At the r2SCAN level, Lu6O6SeS2 (space group #162) shows an elastic constant C13 of 83.27 GPa, an elastic constant C33 of 228.2 GPa, an elastic constant C44 of 87.05 GPa, a ν_VRH of 0.265, a longitudinal wave speed cL in a polycrystal of 5.068 km/s and a transverse elastic wave velocity in the polycrystal of 2.865 km/s. According to HSE06, CaCoPdGe2 (space group I-4m2) has an elastic constant C13 of 70.68 GPa, an elastic constant C33 of 145.1 GPa, an elastic constant C44 of 39.93 GPa, a largest atomic spin magnetic moment of 1.915 μ_B, a ν_VRH of 0.298 and a longitudinal wave speed cL in a polycrystal of 4.722 km/s. At the PBEsol level, NbCo2Al (space group #123) shows an elastic constant C13 of 159.7 GPa, an elastic constant C33 of 316.9 GPa, an elastic constant C44 of 124.8 GPa, a ν_VRH of 0.295, a longitudinal wave speed cL in a polycrystal of 6.603 km/s and a transverse elastic wave velocity in the polycrystal of 3.563 km/s. At the PBEsol level, Sc2TeN (space group P4/mmm) shows an elastic constant C13 of 30.99 GPa, an elastic constant C33 of 243.4 GPa, an elastic constant C44 of 38.52 GPa, a ν_VRH of 0.243, a longitudinal wave speed cL in a polycrystal of 5.930 km/s and a transverse elastic wave velocity in the polycrystal of 3.453 km/s. According to r2SCAN, ordered Mg0.375Zn0.625S0.75Te0.25 (space group #156) has an elastic constant C13 of 37.27 GPa, an elastic constant C33 of 110.1 GPa, an elastic constant C44 of 20.60 GPa, a ν_VRH of 0.318, a longitudinal wave speed cL in a polycrystal of 4.987 km/s and a transverse elastic wave velocity in the polycrystal of 2.578 km/s. According to PBEsol, trirutile zinc tantalate has an elastic constant C13 of 152.0 GPa, an elastic constant C33 of 380.3 GPa, an elastic constant C44 of 78.82 GPa, a median optical excitation energy of 6.255 eV, a ν_VRH of 0.315 and a longitudinal wave speed cL in a polycrystal of 6.108 km/s. At the PBEsol level, Ba3SSe2 (space group #164) shows an elastic constant C13 of 31.36 GPa, an elastic constant C33 of 63.86 GPa, an elastic constant C44 of 32.73 GPa, a ν_VRH of 0.263, a longitudinal wave speed cL in a polycrystal of 3.880 km/s and a transverse elastic wave velocity in the polycrystal of 2.200 km/s. At the PBEsol level, InMnGe (space group #129) shows an elastic constant C13 of 50.15 GPa, an elastic constant C33 of 203.7 GPa, an elastic constant C44 of 52.46 GPa, a largest atomic spin magnetic moment of 2.247 μ_B, a ν_VRH of 0.269 and a longitudinal wave speed cL in a polycrystal of 4.470 km/s. According to r2SCAN, MnPt3 (space group #194) has an elastic constant C13 of 153.7 GPa, an elastic constant C33 of 343.6 GPa, an elastic constant C44 of 53.48 GPa, a largest atomic spin magnetic moment of 4.151 μ_B, a ν_VRH of 0.350 and a longitudinal wave speed cL in a polycrystal of 4.243 km/s. Measurements on MnPt3 (Cu3Au type, Pm-3m) find an ordered moment of 3.6 μB (for Mn, 77 K, neutron diffraction and magnetization). At the r2SCAN level, MnCo2PtNi4 (space group #123) shows an elastic constant C13 of 146.9 GPa, an elastic constant C33 of 305.1 GPa, an elastic constant C44 of 119.8 GPa, a largest atomic spin magnetic moment of 3.563 μ_B, a ν_VRH of 0.335 and a longitudinal wave speed cL in a polycrystal of 5.258 km/s. According to PBEsol, LiAgSr2Te2F2 (space group #115) has an elastic constant C13 of 36.98 GPa, an elastic constant C33 of 59.17 GPa, an elastic constant C44 of 29.36 GPa, a ν_VRH of 0.284, a longitudinal wave speed cL in a polycrystal of 3.819 km/s and a transverse elastic wave velocity in the polycrystal of 2.096 km/s. According to PBEsol, In3ScO6 (space group #148) (same cell size and shape as Y3ScO6) has an elastic constant C13 of 77.32 GPa, an elastic constant C33 of 148.7 GPa, an elastic constant C44 of 61.17 GPa, a ν_VRH of 0.295, a longitudinal wave speed cL in a polycrystal of 5.563 km/s and a transverse elastic wave velocity in the polycrystal of 2.997 km/s. At the PBEsol level, VOF (space group P41212) shows an elastic constant C13 of 143.7 GPa, an elastic constant C33 of 289.0 GPa, an elastic constant C44 of 69.27 GPa, a largest atomic spin magnetic moment of 1.585 μ_B and a ν_VRH of 0.345. According to r2SCAN, MgSc2SiS6 (space group R-3) has an elastic constant C13 of 44.15 GPa, an elastic constant C33 of 137.3 GPa, an elastic constant C44 of 34.29 GPa, a ν_VRH of 0.282, a longitudinal wave speed cL in a polycrystal of 6.451 km/s and a transverse elastic wave velocity in the polycrystal of 3.554 km/s. At the r2SCAN level, Zr2WAu (space group #123) shows an elastic constant C13 of 121.0 GPa, an elastic constant C33 of 182.0 GPa, an elastic constant C44 of 48.86 GPa, a ν_VRH of 0.366, a longitudinal wave speed cL in a polycrystal of 4.193 km/s and a transverse elastic wave velocity in the polycrystal of 1.929 km/s. According to PBEsol, HfIr (space group #123) has an elastic constant C13 of 195.6 GPa, an elastic constant C33 of 343.0 GPa, an elastic constant C44 of 72.48 GPa, a ν_VRH of 0.364, a longitudinal wave speed cL in a polycrystal of 4.172 km/s and a transverse elastic wave velocity in the polycrystal of 1.928 km/s.